Computed values

r²SCAN predicts that O-site C next to O-site C in HfO₂ [Pca2₁, no. 29] (charge +2, at a 4-fold site of O, C1 symmetry, atom: the other of the defect's two C, with 1 C and 4 Hf as neighbours) has an on-site force constant (stiffest axis, with all other atoms held) of 77.2 eV/Å², an on-site force constant (middle axis, with all other atoms held) of 16.7 eV/Å² and an on-site force constant (softest axis, with all other atoms held) of 4.91 eV/Å². r²SCAN predicts that C-site F next to Si-site Sc in 4H-SiC (4H polytype, charge -1, C1 symmetry, atom: the defect's F, with 1 Si and 1 Sc as neighbours) has an on-site force constant (stiffest axis, with all other atoms held) of 38.8 eV/Å², an on-site force constant (middle axis, with all other atoms held) of 4.99 eV/Å² and an on-site force constant (softest axis, with all other atoms held) of 2.07 eV/Å².